First-principles data

HSE06 predicts that an N dangling bond (backed by three Ga) near the interface of Si3N4 on the polar faces of GaN (1.0 Å into the GaN from interface 2, the N face, (000-1), of GaN against Si3N4) (remark: one site in one model; the defect moves or rebonds away from this site; this method failed its lab check on Si and SiC; includes rebonding) has a configuration coordinate displacement ΔQ for the +1/-1 transition of 5.9 amu^½ Å.

HISS gives the vacancy-magnesium pair (V_C–Mg_Si) in 4H-silicon carbide (h site of C, k site of Si, net magnetization 1 μB in the -1 charge state and 0 μB in the -2 charge state, -1 charge state in a metastable structure) a configuration coordinate displacement ΔQ for the -1/-2 transition of 1.30 amu^½ Å and a largest atom displacement on changing charge state, -1/-2 of 0.13 Å.

r2SCAN predicts that the hydrogen-scandium pair (H_i–Sc_Ga) in hexagonal gallium nitride (total magnetic moment 1 μB for q = 0 and 0 μB for q = -1) (remark: one charge is never the lowest (negative U); the pair isn't bound at some charges) has a configuration coordinate displacement ΔQ for the 0/-1 transition of 1.90 amu^½ Å and a largest atom displacement on changing charge state, 0/-1 of 0.22 Å.

DD-r²SCAN gives Y on Si's site in alpha-quartz SiO2 [P3221] (net spin 2 μB at charge +1 and 1 μB at charge 0) (remark: it has rearranged away from the named sites; the same atoms are lower as another defect) a configuration coordinate displacement ΔQ for the +1/0 transition of 5.36 amu^½ Å and a largest atom displacement on changing charge state, +1/0 of 0.42 Å.

HSE06 gives S on N's site in beta-Si3N4 [P63/m] (on the N site with 3 Si neighbours at a mean 1.74 Å, net spin 1 μB at charge -2 and 0 μB at charge -3, in a metastable form at charge -3) (remark: it has rearranged away from the named sites; one charge is never the lowest (negative U)) a configuration coordinate displacement ΔQ for the -2/-3 transition of 2.60 amu^½ Å and a largest atom displacement on changing charge state, -2/-3 of 0.26 Å.

HISS gives the vacancy-nitrogen pair (V_O–N_O) in IGZO [P2/m, no. 10] (cation-ordered cell, pair of O sites: 2 Ga + 2 Zn neighbours, average bond length 1.99 Å, and 2 Ga + 2 Zn neighbours, average bond length 1.99 Å, M = 1 μB at charge +2, M = 0 μB at charge +1, metastable structure in charge state +2) (remark: the pair isn't bound at some charges) a configuration coordinate displacement ΔQ for the +2/+1 transition of 3.13 amu^½ Å and a largest atom displacement on changing charge state, +2/+1 of 0.21 Å.

HSE06 gives a nitrogen-on-oxygen substitution in m-hafnium oxide (3-fold Hf-coordinated O site, mean distance 2.08 Å, total magnetic moment 0 μB for q = +3 and 1 μB for q = +2, metastable configuration for q = +2) (remark: one charge is never the lowest (negative U)) a configuration coordinate displacement ΔQ for the +3/+2 transition of 5.32 amu^½ Å and a largest atom displacement on changing charge state, +3/+2 of 0.81 Å.

HSE06 predicts that a substitutional titanium dopant in diamond-cubic germanium (spin state with total moment 1 μB for defect charge -1 and 2 μB for defect charge -2, metastable form of the defect at charge -1) (remark: it has rearranged away from the named sites; a lower state was found; one charge would lose its carrier to a band; this level is far from its measurements) has a configuration coordinate displacement ΔQ for the -1/-2 transition of 2.07 amu^½ Å and a largest atom displacement on changing charge state, -1/-2 of 0.09 Å.

HSE06 gives fluorine in an interstitial position in monoclinic zirconia (spin state with total moment 1 μB for defect charge 0 and 0 μB for defect charge -1, metastable form of the defect at charge -1) a configuration coordinate displacement ΔQ for the 0/-1 transition of 3.45 amu^½ Å and a largest atom displacement on changing charge state, 0/-1 of 0.34 Å.

HISS predicts that Y on Al's site next to a vacancy of Al in wurtzite AlN [P63mc] (net spin 3 μB at charge 0 and 2 μB at charge -1) (remark: the spin is unsure) has a configuration coordinate displacement ΔQ for the 0/-1 transition of 1.21 amu^½ Å and a largest atom displacement on changing charge state, 0/-1 of 0.10 Å.

HSE06 gives an O vacancy defect near the interface of an amorphous Al2O3 film with a β-Ga2O3(-201) substrate (within a-Al2O3, 1.0 Å beyond interface 2, first shell of 3 Al) (remark: one site in one model; one charge is only metastable; a lower structure may be missing; this method missed its lab check; includes rebonding) a configuration coordinate displacement ΔQ for the +2/0 transition of 10.2 amu^½ Å.

HSE06 gives V_O near the a-Al2O3/a-InGa3Zn2O8 interface (1.6 Å deep in the a-InGa3Zn2O8 layer measured from interface 2, bonded to 1 Ga and 2 Zn) (remark: one site in one model; one charge is only metastable; the glass itself may hold the carrier; includes a wider rearrangement of the stack; a lower structure may be missing; this method missed its lab check; includes rebonding) a configuration coordinate displacement ΔQ for the +2/0 transition of 22.2 amu^½ Å.

HSE06 predicts that a manganese-on-silicon substitution in zincblende Si0.5Ge0.5 (atomically ordered alloy, net magnetization 4 μB/cell (q = -1), 5 μB/cell (q = -2)) has a configuration coordinate displacement ΔQ for the -1/-2 transition of 1.83 amu^½ Å and a largest atom displacement on changing charge state, -1/-2 of 0.09 Å.

HSE06 gives H_i near the Al2O3/Al0.25Ga0.75N(0001) interface (Ga-face (0001) Al0.25Ga0.75N/amorphous Al2O3 interface 1, 2.4 Å on the a-Al2O3 side, bonded to 1 O in charge state +1, to 3 Al in charge state -1) (remark: one site in one model; its depth differs with its charge; this method missed its lab check; includes rebonding) a configuration coordinate displacement ΔQ for the +1/-1 transition of 9.4 amu^½ Å.

HISS predicts that an oxygen-site vacancy in ordered Hf0.5Zr0.5O2 [Pc, no. 7] (O site, 2 Hf + 2 Zr neighbours at a mean 2.19 Å, net moment 1 μB at charge -1 and 0 μB at charge -2) has a configuration coordinate displacement ΔQ for the -1/-2 transition of 2.00 amu^½ Å and a largest atom displacement on changing charge state, -1/-2 of 0.11 Å.

DD-r²SCAN predicts that a titanium-on-gallium substitution in ZB gallium arsenide (total magnetic moment 1 μB for q = 0 and 2 μB for q = -1) has a configuration coordinate displacement ΔQ for the 0/-1 transition of 1.25 amu^½ Å and a largest atom displacement on changing charge state, 0/-1 of 0.04 Å.

HSE06 predicts that an iridium-on-gallium substitution in CuAu-type In0.5Ga0.5As (total magnetic moment 1 μB for q = +1 and 2 μB for q = 0) (remark: the spin is unsure) has a configuration coordinate displacement ΔQ for the +1/0 transition of 2.93 amu^½ Å and a largest atom displacement on changing charge state, +1/0 of 0.11 Å.

HSE06 predicts that V_O near the a-SiO2/a-InGaZnO4 interface (1.6 Å deep in the a-SiO2 layer measured from interface 1, bonded to 2 Si and 1 Zn) (remark: one site in one model; one charge is only metastable; this method missed its lab check; includes rebonding) has a configuration coordinate displacement ΔQ for the +2/0 transition of 28.3 amu^½ Å.

HSE06 gives H_i near the a-Al2O3/a-SiO2 interface (on the a-SiO2 side, 0.3 Å from interface 2, bonds: 1 O at charge +1, 1 Al at charge -1) (remark: one site in one model; its depth differs with its charge; this method missed its lab check; includes rebonding) a configuration coordinate displacement ΔQ for the +1/-1 transition of 13.0 amu^½ Å.

HSE06 gives Zn on Hf's site near the interface of amorphous HfO2 on amorphous InGaZn4O7 (4.7 Å into the amorphous HfO2 from interface 1, at a site bonded to 7 O) (remark: one site in one model; its depth differs with its charge; this method missed its lab check; includes rebonding) a configuration coordinate displacement ΔQ for the 0/-2 transition of 17.9 amu^½ Å.

r2SCAN gives zirconium in an interstitial position in diamond cubic silicon (total magnetic moment 3 μB for q = +1 and 2 μB for q = 0) (remark: the spin is unsure) a configuration coordinate displacement ΔQ for the +1/0 transition of 0.71 amu^½ Å and a largest atom displacement on changing charge state, +1/0 of 0.04 Å.

HISS predicts that a nickel-on-indium substitution in cubic indium oxide (In site, CN = 6 (O), d_avg = 2.18 Å, M = 0 μB (q = +1), 1 μB (q = 0)) has a configuration coordinate displacement ΔQ for the +1/0 transition of 2.45 amu^½ Å and a largest atom displacement on changing charge state, +1/0 of 0.29 Å.

HSE06 predicts that an H atom in an interstitial position near the boundary between nitrided SiO2 and 4H-SiC polar faces (3.5 Å into the a-SiO2 film from interface 1 (Si-polar 4H-SiC(0001) in contact with nitrided SiO2), 1-fold C-coordinated at charge +1, 1-fold Si-coordinated at charge -1) (remark: one site in one model; its depth differs with its charge; this method missed its lab check; includes rebonding) has a configuration coordinate displacement ΔQ for the +1/-1 transition of 12.6 amu^½ Å.

HSE06 gives a near-interface V_As at the cation-terminated In0.5Ga0.5As(001)/Al2O3 interface (site bound to 2 Ga and 2 In in In0.5Ga0.5As, 1.9 Å from interface 2, where its lower cation-terminated (001) face meets Al2O3) (remark: one site in one model; one charge is only metastable; the defect moves or rebonds away from this site; includes a wider rearrangement of the stack; this method missed its lab check; includes rebonding) a configuration coordinate displacement ΔQ for the -1/-3 transition of 36.4 amu^½ Å.